Computed values

According to DFT-r2SCAN, the 99Ru Mössbauer resonance in CaRuGa₅ [P4/mmm, tetragonal] has a δ(Ru) relative to metallic Ru of -0.32 mm/s.
According to DFT-r2SCAN, La₃Pt₄Au₂ [C2/m, monoclinic] has a spectral position of the reflectivity minimum of 740 nm and a dip reflectivity R_dip of 44 %.